mBJ run on GaAl3PAs3 [R3m], In_Ga defect, substituted fraction x = 1/4 finished: calculated largest energy gap near the Fermi level = 2.014 eV, calculated occupied-unoccupied gap = 2.014 eV
r²SCAN run on CuPt-ordered GaAlAs2, Ge_As defect (next to 1 Al and 3 Ga), substituted fraction x = 1/14 finished: calculated largest energy gap near the Fermi level = 1.273 eV, calculated occupied-unoccupied gap = 0.000 eV
GGA-PBEsol run on cristobalite-type boron phosphate [I-4], V_P^0 defect, cell size N_atoms = 30 finished: calculated largest energy gap near the Fermi level = 4.687 eV, calculated occupied-unoccupied gap = 0.000 eV
HSE run on W3MoS5Se3 [Cm] finished: calculated largest energy gap near the Fermi level = 1.345 eV, calculated occupied-unoccupied gap = 1.345 eV
PBE0 run on LiScS2 [R-3m] finished: calculated largest energy gap near the Fermi level = 3.233 eV, calculated occupied-unoccupied gap = 3.233 eV
PBEsol+D3(BJ) run on Zn3GaAlO6 [R3m], Si_Ga defect, substituted fraction x = 1/4 finished: calculated largest energy gap near the Fermi level = 1.351 eV, calculated occupied-unoccupied gap = 0.000 eV
GGA-PBE run on InAlO3 [R32], Cd substituting for In, 1 in 8 finished: calculated largest energy gap near the Fermi level = 2.136 eV, calculated occupied-unoccupied gap = 0.000 eV
DFT-LDA run on InScGaAlO6 [R3], Pb_In defect, substituted fraction x = 1/4 finished: calculated largest energy gap near the Fermi level = 1.620 eV, calculated occupied-unoccupied gap = 0.000 eV